Simulation summary

| formula | system | theory | remark | transition-state destabilization relative to the clean surface, both energies referenced to the gas (positive = less stable) [eV] |
|---|---|---|---|---|
| bond cleavage in HCOOH* yielding HCOO* and H* on the (111) facet of Ir after preadsorption of 1.9 C5H4Et per nm² | supercell area of 1.61 nm² | r2SCAN+rVV10//rev-vdW-DF2 | the same calculation in rev-vdW-DF2 missed its lab check on clean surfaces' barriers; it binds differently on the clean surface; the clean surface's cell may differ in width | -0.09 |
| reaction Ru(cymene)(chd)* + O* → Ru(cyclo[CH2CHCHCHCHCH])(cymene)* + OH* on Ru(0001) precovered with 5.0 O per nm² | 1.59 nm² cell, chd: 1,3-cyclohexadiene, cymene: p-cymene | RPBE//rev-vdW-DF2 | the clean surface's cell may differ in width | 0.02 |